First-principles data

formula  symmetry  system  functional  remark  result
LiZrRhSn  F-43m  (110) surface, 4.5 Å film  DFT-HSE06  -  calculated E_g 0.6 eV
LuPb₂  I4/mmm  (101) face, 14.5 Å thick film  DFT-r2SCAN  -  mean density of states in a window of roughly ±0.2 eV centred on E_F 0.666 states/eV per atom
AgCuScY  F4̄3m  (110) face, 9.7 Å thick film  DFT-r2SCAN  -  electron work function 3.4 eV
AgPdSn₂  P3̄m1  -  MACE-MPA-0 (machine-learned potential)  -  elastic stiffness c44 24.32 GPa; ν_VRH 0.386
BrCrSe  P3m1  isolated sheet, 2 monolayers  DFT (LDA)  doubtful  ionization energy 5.0 eV
HfNTa₂  P4/nmm  point defect Mo_Hf, 1 of 8 replaced  PET-OMat-S (machine-learned potential)  -  substitution energy 2.5 eV
Cr₁₂FeRu₂  I4/m  -  DFT-PBEsol  -  cell volume per atom 11 Å^3/atom
GeLaNi  P6₃/mmc  (112̄0) face, 8.2 Å thick film  DFT (LDA)  -  electron work function 3.8 eV